First-principles data

r2SCAN gives monoclinic Sr₄Al₂Ir₂SbAsO₆ (Pc, monoclinic) a density ρ of 6.85 g/cm³, a formation energy with respect to competing phases of 54 meV per atom, a cohesive energy (E_coh) of 5.55 eV/atom and a DOS(E_F) of 0.18 per eV per atom. r²SCAN with the gap of HSE06, with independent particles predicts that Sr2FeCrAsO3 (P4/nmm) has an imaginary part of the film's refractive index at 248 nm of 0.98 and a film refractive index at 248 nm of 2.19. HSE06+D3 gives 1T-VCl₂ a net magnetization of 0.00 Bohr magnetons per atom. r²SCAN+rVV10 gives monoclinic LuScBr₄Cl₂ (100) (C2/m, monoclinic) an ionization potential of 7.60 eV. r²SCAN+U predicts that monoclinic Mo₂Si₂O₇ (P2₁/c, monoclinic) has a K_0 of 165 GPa. r2SCAN predicts that monoclinic Na₂AgAuSe₂ (C2/m, monoclinic) has a static relative permittivity of 7.5. r2SCAN predicts that orthorhombic NbMoCN (Pmm2, orthorhombic) has a density ρ of 8.40 g/cm³, a formation energy with respect to competing phases of 38 meV per atom, a cohesive energy (E_coh) of 6.83 eV/atom and a DOS(E_F) of 0.12 per eV per atom. r2SCAN predicts that orthorhombic Cs₂CuVTe₄ (Pca2₁, orthorhombic) has an E_form of -0.77 eV/atom. r2SCAN predicts that La2C2N (I41/amd) has a density ρ of 5.98 g/cm³, a formation energy with respect to competing phases of 74 meV per atom, a cohesive energy (E_coh) of 6.31 eV/atom and a DOS(E_F) of 0.25 per eV per atom. HSE06 gives Pr3HfSb5 (P63/mcm) (remark: 4f levels left out) a calculated band-gap energy of 0.00 eV. PBE0 predicts that CaB₂O₄-I has a net magnetization of 0.00 Bohr magnetons per atom. r²SCAN with the gap of HSE06, with independent particles predicts that triclinic Tl₂ZrTa₂WO₁₁ (P-1, triclinic) has an imaginary part of the film's refractive index at 532 nm of 0.00 and a film refractive index at 532 nm of 2.67.